Simulation summary

| crystal | system | method | remark | result |
|---|---|---|---|---|
| 3-layer stack of GaS in AbbA CaaC AccA stacking | stacking sequence read from the bottom up, capital letters denote anions | r2SCAN+rVV10 | not checked against measurements | areal binding energy per interlayer interface 15.49 meV/Å²; electrostatic potential jump from the vacuum below to the vacuum above 10.3 mV; out-of-plane 2D polarization (positive upward) 0.091 pC/m |
| a parallel bilayer of WSi2N4 sliding from AbBcBbA BcCaCcB to AbBcBbA CaAbAaC stacking | sites lettered from the bottom, anions in capitals | rev-vdW-DF2 | not checked against measurements; sensitive to the choice of valence shells | interlayer E_bind 23.34 meV/Å²; interlayer slip barrier 11.60 meV per unit cell; lateral sliding barrier divided by the in-plane cell area 1.583 meV/Å²; peak interlayer shear stress τ_max 472 MPa |
| 6-layer stack of H-MoTe2 in AbA BcB CaC AbA BcB CaC stacking | stacking sequence read from the bottom up, capital letters denote anions | DFT (LDA) | not checked against measurements; the LDA lacks long-range dispersion | areal binding energy per interlayer interface 13.66 meV/Å² |
| bilayer of α-In2Se3-type Ga2Se3 (fourfold side down) on α-In2Se3-type Ga2Se3 (fourfold side up) sliding from AcBbA BaAcB to AcBbA CbBaC stacking | stacking sequence read from the bottom up, capital letters denote anions | rev-vdW-DF2 | not checked against measurements; sensitive to the choice of valence shells | interlayer binding energy (in AcBbA CbBaC stacking) 16.12 meV/Å²; peak interlayer shear stress (out of AcBbA CbBaC stacking) 334 MPa |
| a 5-layer stack of WS2 in AbA BcB AbA BaB AbA stacking | sites lettered from the bottom, anions in capitals | DFT (LDA) | not checked against measurements; the LDA lacks long-range dispersion | areal binding energy per interlayer interface 12.38 meV/Å² |
| 5-layer stack of MoS2 in AbA BcB CbC AcA CbC stacking | stacking sequence read from the bottom up, capital letters denote anions | r2SCAN+rVV10 | not checked against measurements | areal binding energy per interlayer interface 22.19 meV/Å²; electrostatic potential jump from the vacuum below to the vacuum above -54.6 mV; out-of-plane 2D polarization (positive upward) -0.483 pC/m |
| bilayer of H-MoSTe (Te-Mo-S from the bottom) on MoSe2 sliding from AbA BaB to AbA CbC stacking | site letters run upward, cations lowercase and anions uppercase, layers constrained to equal in-plane lattice constants | DFT (LDA) | not checked against measurements; the LDA lacks long-range dispersion | interlayer E_bind for AbA BaB stacking 15.05 meV/Å² |
| 3-layer stack of α-In2Se3 (fourfold side down) in AbBcA BaAcB AbBcA stacking | stacking sequence read from the bottom up, capital letters denote anions | rev-vdW-DF2 | not checked against measurements; rough, as the gap is nearly or fully closed | areal binding energy per interlayer interface 17.51 meV/Å²; electrostatic potential jump from the vacuum below to the vacuum above -2312.6 mV; out-of-plane 2D polarization (positive upward) -20.476 pC/m |
| bilayer of H-WSTe (Te-W-S from the bottom) on MoSe2 sliding from AbA BaB to AbA CbC stacking | site letters run upward, cations lowercase and anions uppercase, layers constrained to equal in-plane lattice constants | rev-vdW-DF2 | not checked against measurements; sensitive to the choice of valence shells | interlayer E_bind for AbA BaB stacking 24.56 meV/Å²; interlayer sliding barrier starting from the AbA BaB configuration 42.23 meV per unit cell; area-normalised barrier to interlayer sliding from AbA BaB stacking 4.424 meV/Å²; interlayer sliding barrier starting from AbA CbC stacking 1.16 meV per unit cell; peak interfacial shear stress for layers sliding out of the AbA BaB configuration 823 MPa |
| AbA–BcB–AbA–BaB stacking configuration of 4-layer MoSe₂ | stacking sequence read from the bottom up, capital letters denote anions | r2SCAN+rVV10 | not checked against measurements | areal binding energy per interlayer interface 21.84 meV/Å²; electrostatic potential jump from the vacuum below to the vacuum above 0.6 mV; out-of-plane 2D polarization (positive upward) 0.005 pC/m |
| 1L-MoS₂ on polar 1L-CuGaP₂Se₆ | 2×2/1×1 interface, polar sheet strained to commensurability, its P toward MoS₂, Cu-side contact | r2SCAN+rVV10 | not checked against measurements | interlayer E_bind 17.80 meV/Å²; interlayer distance between facing atomic planes 3.370 Å; V(top vacuum) − V(bottom vacuum) 0.251 V; net electron transfer from the polar layer into MoS₂ 3.85 ×10¹² cm⁻² |